Calculated properties

## NaTl-type lithium aluminide, +1.5% isotropic strain within the (110) plane
r²SCAN results
resistivity at 300 K: 38.0 μΩ cm
measured: unstrained LiAl (NaTl type, Fd-3m): resistivity = 10 μΩ cm (approximate value)

## Nb2RuAl3 [R-3m]
PBEsol results
resistivity at 300 K: 48.7 μΩ cm